Computed values

clean (100)-oriented tungsten surface, one impact of a neutral 8 eV He atom, incident along the normal, on a line that passes 0.70 Å from W at the top and 1.57 Å from W 1.5 Å below the top, slab at 0 K
functional: r²SCAN molecular dynamics
remark: one trajectory, not a mean
maximum helium penetration past the outermost surface atom (negative if short of it): -0.98 Å
minimum projectile–W distance along the trajectory: 1.29 Å
maximum E_recoil over all W atoms of the slab: 0.34 eV